Simulation summary

rocksalt AgBr, S-on-Br substitution (SBr), 1 of 16 replaced
functional: optB88-vdW
remark: doubtful: it includes the strain energy of another functional's geometry
substitution energy: 1.30 eV

B$_{6}$P$_{5}$N (space group Cm), neutral missing P atom (VP) (site 3 of 3), 36-atom supercell, referenced to the pure elements
functional: LAK
remark: doubtful: it includes the strain energy of another functional's geometry
formation energy: 5.00 eV